Calculated properties

| Formula | Symmetry | Case | Theory | Remark | Isotropic ¹³C hyperfine coupling a [MHz] | Axial ¹³C hyperfine coupling b (A∥ = a + 2b) [MHz] |
|---|---|---|---|---|---|---|
| 4H-SiC | P63mc | Ni on Si's site, 4H polytype, charge -2, spin 1, on the hexagonal site of Si, about C3v symmetry, nucleus: C with 4 Si at 1.87 to 1.90 Å, 4.77 Å from the atom with the most spin, mean of 6 alike | r²SCAN on HSE06 geometries | in a test radical the isotropic part was over 25% off the all-electron value | 5.56 | 0.98 |